Simulation summary

Crystal & Space group & Method & Result \\
\hline
PuHgBi$_{2}$ & No. 129 & DFT-r2SCAN & rigidity modulus 17 GPa; tensile modulus 45 GPa \\
Y$_{15}$CrAu$_{16}$ (111) surface & No. 225 & DFT-r2SCAN & surface energy per unit area 1.10 J m⁻² \\